Computed values

Crystal & Symmetry & Case & Theory & Remark & Result & experiment \\
\hline
trigonal lithium hexafluorozirconate & - & (11-20) slab, 10.0 Å thick layer & r2SCAN+rVV10 & doubtful: the cell isn't fully relaxed & electron affinity 2.29 eV & - \\
BaAgF6 & R-3m & - & GGA-PBEsol & - & DOS near E_F (about ±0.2 eV) 0.640 states/eV per atom & - \\
MnCsTe2 & P-1 & Li_i^{×}, 32 atoms/cell & B3LYP & doubtful & calculated largest eigenvalue gap in the neighborhood of the Fermi level 0.511 eV; calculated energy of the lowest unoccupied state relative to the highest occupied state 0.000 eV; total spin moment per cell 0.000 μ_B; maximum atom-resolved spin moment 4.213 μ_B & - \\
matlockite-type bismuth oxychloride & - & 2D sheet, 2 ML & LDA & - & VBM depth below vacuum 7.67 eV & - \\
Ti4NbVSi4 & P4/m & - & mBEEF & - & R(589 nm) 50.92 %; refractive index n (λ = 589 nm) 3.250; absorption index k at 589 nm 2.903; refractive index n (λ = 193 nm) 2.102; absorption index k at 193 nm 2.354 & - \\
Sn3Fe5 & Cmmm & - & PBEsol+DMFT & - & calculated band-gap energy 0.00 eV & - \\
Na2CdBrCl3 & Amm2 & - & r²SCAN & - & volume per atom 25.7 Å³/atom & - \\
SiSn & Pm & Bi_Sn (site 3 of 6), substitution level 1/12 & r²SCAN & doubtful & substitution energy 0.73 eV & - \\
B2 CoGa & Pm-3m & Ta substituting for Co, 1 in 16 & r²SCAN & doubtful: the cells may be in different spin or electronic states, so their differences needn't come from the stated change & DOS near E_F (about ±0.4 eV) 0.432 states/eV per atom & - \\
NiFe & I41/amd & (110) surface, 9.9 Å film & HSE & - & total magnetic moment per atom 2.04 μ_B/atom & - \\
Mo2W2STe7 & P3m1 & v_Te^{×} (site 6 of 7), vs. pure elements, 36 atoms/cell & rVV10 & doubtful: a reported test of magnetic order or of stability may not show what is said of it & defect formation enthalpy ΔH_f 1.86 eV & - \\
Al5Ni3Pt2 & P4/mmm & - & r2SCAN+rVV10 & - & DOS near E_F (about ±0.4 eV) 0.387 states/eV per atom & - \\
KSO4 & P-1 & - & vdW-DF-cx & - & E_form -1.68 eV/atom & formation enthalpy = -1.656 eV/atom (298 K) \\
AlAsSe3 & C2/m & - & r2SCAN+D3(BJ) & - & cell parameter a 17.18 Å; b lattice parameter 3.517 Å; c 10.07 Å & - \\
Co6IrTa & P4/mmm & In_Ir, substitution level 1/4 & r²SCAN & - & DOS near E_F (about ±0.4 eV) 0.860 states/eV per atom; spin polarization near the Fermi level -54.35 %; total spin moment per cell 32.57 μ_B; maximum atom-resolved spin moment 1.769 μ_B & - \\
Nb2Ni3Si & P63/mmc & (10-10) surface, 12.5 Å film & GGA-PBEsol & - & calculated band-gap energy 0.00 eV & - \\
CuIr4RuW2 & P3m1 & (11-20) slab, 4.1 Å thick layer & r²SCAN & - & DOS near E_F (about ±0.2 eV) 1.248 states/eV per atom & - \\
LuTeH & P-6m2 & (11-20) slab, 9.6 Å thick layer & SCAN+rVV10 & - & VBM depth below vacuum 5.02 eV & - \\
Ru5Ir6Co & Immm & (001) surface, 5.7 Å film & r2SCAN+rVV10 & doubtful & DOS near E_F (about ±0.2 eV) 1.262 states/eV per atom; spin polarization near the Fermi level -14.47 %; maximum atom-resolved spin moment 2.060 μ_B & - \\
La2SeSTe4 & Pm & - & optB88-vdW & - & DOS near E_F (about ±0.4 eV) 0.200 states/eV per atom & - \\
Sb2S3 & P21/c & sheet, 4 layers & r2SCAN+rVV10+SOC & - & electron affinity 3.92 eV & - \\
CrW2TeO12 & P1 & O_i^{×}, vs. pure elements, 32 atoms/cell & GGA-PBEsol & doubtful: the cell isn't fully relaxed & defect formation enthalpy ΔH_f 2.00 eV & - \\
Rb3CsBr4F4 & Amm2 & - & HSE & - & theoretical density 3.774 g/cm^3; ⟨d_NN⟩ 2.559 Å; cell parameter a 5.886 Å; b lattice parameter 5.886 Å; c 19.94 Å; average bond length from Rb to its 5 closest atoms 2.912 Å & - \\
Pt2B & Fddd & (0 1 0) slab, 6.4 Å thick layer & MS1 & doubtful & DOS near E_F (about ±0.2 eV) 0.427 states/eV per atom & - \\